Calculated properties

Compound	Space group	System	Theory	Remark	Result
alpha-aluminum(III) oxide	-	substitutional Cr impurity at the Al site, net magnetization 1 μB (q = +2), 2 μB (q = +1)	HISS	this method missed its lab check	transition level above valence band (+2/+1) 0.26 eV; transition level below conduction band (+2/+1) 9.18 eV
β-Ga2O3	C2/m	As on O's site, in its lowest form at each charge	r2SCAN	its two charges lie on unlike sites or axes; not checked against measurements	transition level above valence band (+1/-1) 2.17 eV; pressure coefficient of the transition level's height above the valence band (+1/-1) 4 meV/GPa; pressure coefficient of the transition level's depth below the conduction band (+1/-1) 41 meV/GPa